{"compound": "Sr2Zr7O16", "space_group": "R-3", "method": "PBE0", "calculated VBM–CBM gap [eV]": 6.50}